{"formula": "CaRhO6Br", "sg": "P312", "case": "+1.2% biaxial strain in the (0001) plane", "xc": "HSE06", "calculated direct gap Eg,dir [eV]": 2.761, "E_strain [meV/atom]": 3.517, "mean in-plane stress (negative in compression) [GPa]": 4.159}
{"formula": "Sr2RhCdN", "sg": "P4/mmm", "xc": "PBEsol", "c33 [GPa]": 277.3, "c44 [GPa]": 33.15, "Voigt-Reuss-Hill Poisson ratio ν_VRH": 0.274, "aggregate compressional wave velocity VP [km/s]": 4.381, "polycrystalline shear wave velocity [km/s]": 2.444, "Debye temperature derived from elastic moduli [K]": 288.5}
{"formula": "FeRh2Ge", "sg": "Fm-3m", "case": "on the lattice of FeCo2Ge", "xc": "LDA", "net magnetic moment μ [Bohr magnetons per atom]": 0.79, "measured": "unstrained FeRh2Ge (phase not stated): saturation moment per atom 0.547 μB (77 K, in 3 kOe)"}
{"formula": "Ru2IrCo3Ni2", "sg": "Pmmm", "case": "+1.5% biaxial strain in the (001) plane, other dimensions held", "xc": "PBEsol", "electronic DOS in a window of about ±0.2 eV centered on the Fermi energy [states/eV per atom]": 1.234, "spin polarization near EF [%]": -11.34, "largest single-site spin moment (m_max) [μ_B]": 1.633, "mean in-plane stress (negative in compression) [GPa]": 8.311}
{"formula": "PbMgSe2", "sg": "Amm2", "xc": "TASK", "me* [mₑ]": 0.18}
{"formula": "Ta3NbW2C3", "sg": "P3m1", "xc": "PBEsol", "bulk modulus [GPa]": 284}
{"formula": "BaPbRuGe2", "sg": "I4mm", "xc": "PBEsol", "frequency of the lowest Γ-point optical mode (negative values denote imaginary frequencies) [cm⁻¹]": 63.66}
{"formula": "Ta2CrZn", "sg": "P4/mmm", "xc": "MACE-MPA-0 (machine-learned potential)", "remark": "without LO-TO splitting", "highest Γ-point phonon frequency [cm⁻¹]": 164}
{"formula": "TiSn3SSe7", "sg": "P3m1", "xc": "N12", "remark": "doubtful: it includes the strain energy of another functional's geometry", "E_form [eV/atom]": -0.48}
{"formula": "SNF", "sg": "P-421c", "case": "at 3 GPa", "xc": "r2SCAN+D3(BJ)", "median of the energy distribution of optical transitions [eV]": 8.836}
{"formula": "K2TaNbO6", "sg": "Cm", "case": "+1% uniaxial strain along [001]", "xc": "r2SCAN", "remark": "doubtful", "direction-averaged hole mass mh (harmonic mean) [mₑ]": 1.652}
{"formula": "Li3PO4", "sg": "Pnma", "case": "+1% biaxial strain in the (010) plane", "xc": "r2SCAN", "E_strain [meV/atom]": 0.726, "mean in-plane stress (negative in compression) [GPa]": 1.190}
{"formula": "Ag3Pd3InSb", "sg": "Imm2", "case": "+2.4% biaxial strain in the (010) plane", "xc": "PBEsol", "electronic DOS in a window of about ±0.2 eV centered on the Fermi energy [states/eV per atom]": 0.383, "E_strain [meV/atom]": 10.90, "mean in-plane stress (negative in compression) [GPa]": 4.054}
{"formula": "Pb3In2O5Se", "sg": "P4/mmm", "case": "on the lattice of Ba3In2O5Se", "xc": "r2SCAN", "me* [mₑ]": 0.21}
{"formula": "Lu3InO6", "sg": "R-3", "xc": "PBEsol", "E_form [eV/atom]": -3.13}
{"formula": "YCuSnS3", "sg": "P21/m", "xc": "PET-OMAD-S (machine-learned potential)", "remark": "without LO-TO splitting", "highest Γ-point phonon frequency [cm⁻¹]": 298}
{"formula": "CrFe4Rh", "sg": "F-43m", "xc": "PBEsol", "remark": "doubtful", "polycrystalline shear modulus in the Voigt-Reuss-Hill approximation [GPa]": 129.1, "VRH Young's modulus [GPa]": 319.3, "c11 [GPa]": 344.9, "c12 [GPa]": 130.6, "c44 [GPa]": 146.3, "Voigt-Reuss-Hill Poisson ratio ν_VRH": 0.236}
{"formula": "BaPdSn2", "sg": "C2/c", "xc": "AM05", "electronic DOS in a window of about ±0.2 eV centered on the Fermi energy [states/eV per atom]": 0.586}
{"formula": "W2IrPtNi2", "sg": "P4mm", "xc": "PBEsol", "c44 [GPa]": 159.2, "Voigt-Reuss-Hill Poisson ratio ν_VRH": 0.317, "aggregate compressional wave velocity VP [km/s]": 5.030, "polycrystalline shear wave velocity [km/s]": 2.602, "Debye temperature derived from elastic moduli [K]": 363.9}
{"formula": "FeIr4Ni2Pd", "sg": "Pm", "xc": "SevenNet-0 (machine-learned potential)", "V/N [Å^3/atom]": 13.4}
{"formula": "C6F8O4", "sg": "P-1", "case": "+3% uniaxial strain along [100]", "xc": "rVV10", "V/N [Å^3/atom]": 12.1}
{"formula": "Tl4SSe", "sg": "C2/m", "case": "-0.8% biaxial strain in the (010) plane", "xc": "r2SCAN+rVV10", "cell parameter a [Å]": 13.55, "b [Å]": 4.344, "c-axis lattice parameter [Å]": 7.413, "theoretical density [g/cc]": 8.441, "mean nearest-neighbor separation [Å]": 2.930, "shortest center-to-vertex distance in the S coordination polyhedron [Å]": 2.892}
{"formula": "Ba3CaSn2O9", "sg": "P-3m1", "xc": "vdW-DF2", "electronic DOS in a window of about ±0.4 eV centered on the Fermi energy [states/eV per atom]": 0.902}
{"formula": "Cs2NaSbO4", "sg": "I-4", "case": "at 2 GPa", "xc": "HSE06", "V/N [Å^3/atom]": 20.8}
{"formula": "Cd3HgS2Se2", "sg": "R3m", "case": "+0.8% biaxial strain in the (11-20) plane", "xc": "HSE06", "V/N [Å^3/atom]": 27.6}
{"formula": "WZrSTe3", "sg": "P3m1", "xc": "rVV10", "E_form [eV/atom]": -0.41}
{"formula": "SrCd5Bi4", "sg": "P-3m1", "case": "+0.5% uniaxial strain along [11-20]", "xc": "SevenNet-0 (machine-learned potential)", "remark": "doubtful: the cells may differ in a second way, such as a distortion that only some of them made, so their differences needn't come from the stated change", "E_strain [meV/atom]": -0.393, "σ (uniaxial, tension positive) [GPa]": -0.035}
{"formula": "CSe2", "sg": "P4_2/mnm", "case": "at 3 GPa", "xc": "rVV10", "me* [mₑ]": 0.58}
{"formula": "Ga4AsSb3", "sg": "I-42m", "xc": "CAM-B3LYP", "calculated direct gap Eg,dir [eV]": 2.824, "measured": "GaAs0.25Sb0.75 (alloy, F-43m): band gap 0.68 eV (polycrystal, 300 K, optical)"}
{"formula": "HfTi5Sn4", "sg": "P4/m", "xc": "HSE06", "remark": "doubtful: it includes the strain energy of another functional's geometry", "E_form [eV/atom]": -0.27}
{"formula": "IrCo3Ag3Cu", "sg": "P-4m2", "xc": "PBEsol+DMFT", "maximum long-time d-shell magnetic moment in the paramagnetic phase [μ_B]": 1.727, "max. d-shell μ_inst [μ_B]": 1.907}
{"formula": "Sr4In5La", "sg": "P4/mmm", "xc": "PBEsol", "electronic DOS in a window of about ±0.2 eV centered on the Fermi energy [states/eV per atom]": 0.599}